{"formula": "Hg3CdS2TeSe", "sg": "#38", "xc": "r2SCAN", "formation energy from the elements [eV atom⁻¹]": -0.3}
{"formula": "KSO4", "sg": "P-1", "xc": "r2SCAN", "formation energy from the elements [eV atom⁻¹]": -1.6, "experiment": "formation enthalpy -1918 kJ/mol for K2S2O8 (triclinic)"}
{"formula": "BaSrW2O8", "sg": "I-4", "xc": "mBEEF", "formation energy from the elements [eV atom⁻¹]": -2.9}
{"formula": "W5Ta4Ti", "sg": "#123", "xc": "PBEsol", "formation energy from the elements [eV atom⁻¹]": -0.1}
{"formula": "YScZr6Cu4", "sg": "I4mm", "xc": "r2SCAN", "formation energy from the elements [eV atom⁻¹]": -0.1}
{"formula": "Ti2HfN2", "sg": "#71", "xc": "MACE-MPA-0 (machine-learned potential)", "formation energy from the elements [eV atom⁻¹]": -1.6}
{"formula": "Cu2MgI4", "sg": "#121", "xc": "HSE06", "formation energy from the elements [eV atom⁻¹]": -0.8}
{"formula": "W5Ge4Si6", "sg": "#107", "xc": "PET-OMat-S (machine-learned potential)", "formation energy from the elements [eV atom⁻¹]": -0.1}
{"formula": "MgZnGa", "sg": "P-6m2", "xc": "PET-OMat-S (machine-learned potential)", "formation energy from the elements [eV atom⁻¹]": -0.1}
{"formula": "AlGaIn2Te4", "sg": "#5", "xc": "WC", "remark": "doubtful: it includes the strain energy of another functional's geometry", "formation energy from the elements [eV atom⁻¹]": -0.2}
{"formula": "InAl4PAs4", "sg": "Cm", "xc": "LAK", "remark": "doubtful: it includes the strain energy of another functional's geometry", "formation energy from the elements [eV atom⁻¹]": -0.6}
{"formula": "Zr2In3Tl5Te8", "sg": "#1", "xc": "PBEsol", "formation energy from the elements [eV atom⁻¹]": -0.4}
{"formula": "MnNb4Ta3", "sg": "#123", "xc": "HSE06", "remark": "doubtful: it includes the strain energy of another functional's geometry", "formation energy from the elements [eV atom⁻¹]": 0.2}
{"formula": "Cs4Na2Li2TeSe3", "sg": "Fmm2", "xc": "PET-OMat-S+D3(BJ) (machine-learned potential)", "formation energy from the elements [eV atom⁻¹]": -1.1}
{"formula": "InPd6Y2", "sg": "#164", "xc": "r2SCAN", "formation energy from the elements [eV atom⁻¹]": -0.8}
{"formula": "PtPdSi2S6", "sg": "#8", "xc": "rev-vdW-DF2", "formation energy from the elements [eV atom⁻¹]": -0.6}
{"formula": "Ta3Zn2N", "sg": "P4132", "xc": "r2SCAN+rVV10", "formation energy from the elements [eV atom⁻¹]": -0.6}
{"formula": "GaIr3Y2", "sg": "#194", "xc": "r2SCAN", "formation energy from the elements [eV atom⁻¹]": -0.9}
{"formula": "Ru3WSi2", "sg": "#123", "xc": "r2SCAN+SOC", "formation energy from the elements [eV atom⁻¹]": -0.5}
{"formula": "TaSr2RbO5", "sg": "#71", "xc": "HSE06", "formation energy from the elements [eV atom⁻¹]": -2.8}
{"formula": "InMn8", "sg": "#139", "xc": "PBEsol", "formation energy from the elements [eV atom⁻¹]": 0.1}
{"formula": "Ag3Rb3As2", "sg": "#166", "xc": "OFR2", "formation energy from the elements [eV atom⁻¹]": -0.4}
{"formula": "YFe4As2", "sg": "P42/mnm", "xc": "MACE-MPA-0 (machine-learned potential)", "formation energy from the elements [eV atom⁻¹]": -0.4}
{"formula": "CdPb2SeTe2", "sg": "#12", "xc": "PBEsol", "formation energy from the elements [eV atom⁻¹]": -0.4}
{"formula": "In3Rh3Nb3Li2Na", "sg": "#44", "xc": "HSE06", "formation energy from the elements [eV atom⁻¹]": -0.4}
{"formula": "Sn2PdAg3Zr2", "sg": "#224", "xc": "MACE-MPA-0 (machine-learned potential)", "formation energy from the elements [eV atom⁻¹]": -0.2}
{"formula": "Sn2GeSi", "sg": "#6", "xc": "HSE06", "remark": "doubtful: it includes the strain energy of another functional's geometry", "formation energy from the elements [eV atom⁻¹]": 0.1}
{"formula": "Pd3Cu2O8", "sg": "#44", "xc": "PBEsol", "formation energy from the elements [eV atom⁻¹]": -0.4}
{"formula": "Hf3Se4", "sg": "#12", "xc": "r2SCAN", "formation energy from the elements [eV atom⁻¹]": -1.3}
{"formula": "CuIrBa2O6", "sg": "#87", "xc": "PBEsol", "formation energy from the elements [eV atom⁻¹]": -1.7}
{"formula": "Ti4SiN2", "sg": "#63", "xc": "PBEsol", "formation energy from the elements [eV atom⁻¹]": -1.5}
{"formula": "MoWSe2Te2", "sg": "#12", "xc": "vdW-DF2", "formation energy from the elements [eV atom⁻¹]": -0.2}